Simulation summary

Crystal  Space group  System  Functional  Remark  Result
TaVN2  P-6  -0.75% uniaxial strain along [1-100]  DFT-PBE  -  density of states within about 0.4 eV of the Fermi level 0.246 states/eV per atom; energy relative to the unstrained cell 0.772 meV/atom; uniaxial stress, positive in tension -2.976 GPa
WS3  P4/ncc  -  rVV10  -  calculated smallest direct gap 0.826 eV
Zr2Hf2S3Se5  -  free-standing 2D crystal  DFT (LDA)  doubtful  electron affinity 5.5 eV
Ta2Se5 (tantalum selenide)  Pmm2  -  MACE-MPA-0 (machine-learned potential)  -  formation energy -0.4 eV/atom
BaLa2TiO6 (barium lanthanum titanium oxide)  R32  at 8 GPa  r2SCAN0  -  calculated smallest direct gap 4.505 eV
Ti-Ag compound Ti2Ag  I4/mmm  -  DFT (r2SCAN)  -  lowest optical phonon at the zone centre (negative if imaginary) 128.9 cm⁻¹
BiSbS2  P3m1  -  PBE+D3  -  density of states within about 0.4 eV of the Fermi level 0.116 states/eV per atom
Hf2Zr2NbN5 (hafnium zirconium niobium nitride)  I4/mmm  -  DFT-PBE  -  lattice constant a 3.202 Å; lattice constant c 22.79 Å; density 9.982 g/cm³; mean distance to the nearest neighbour 2.245 Å; shortest distance from Nb to its first shell of neighbours 2.264 Å; longest distance from Nb to its first shell of neighbours 2.275 Å